Computed values

NiTiGe in Pnma, +2% uniaxial strain along [010]; MACE-MPA-0 (machine-learned potential); energy relative to the unstrained cell 2.340 meV/atom; uniaxial stress, positive in tension 2.672 GPa